Calculated properties

compound & case & theory & remark & mean size of the quadrupole coupling C_Q of ⁶⁷Zn (over all) [MHz] & mean size of the quadrupole coupling C_Q of ⁶⁷Zn (over the 7 bonded to 4 O) [MHz] & mean size of the quadrupole coupling C_Q of ⁶⁷Zn (over the 4 bonded to 5 O) [MHz] \\
\hline
gallium zinc oxide (amorphous, 5 Ga per 1 Zn) & 12 Zn atoms, defect-free, quenched sample 3 & LAK on r2SCAN geometries & such values missed their lab check; a learned potential made the glass & 20.0 & 19.7 & 19.7 \\